First-principles data

r2SCAN meta-GGA run on Pd3Pb2Te2 in Pmmn, neutral Pd vacancy (10-fold site), 28-atom cell finished: mean outward shift of the defect site's first shell of neighbours = -0.081 Å, largest shift of a host atom = 0.294 Å
HSE03 run on ScInGa2N4 in C2/m finished: computed band gap = 2.48 eV
WC run on (11-20) AlIn2N4Sc surface in R3m, 7.9 Å slab (remark: doubtful: it includes the strain energy of another functional's geometry) finished: surface energy = 2.12 J/m²
HISS run on B6CaW2 in Immm, chlorine replacing boron (8-fold site), 1 in every 18 substituted finished: density of states within about 0.4 eV of the Fermi level = 0.198 states/eV per atom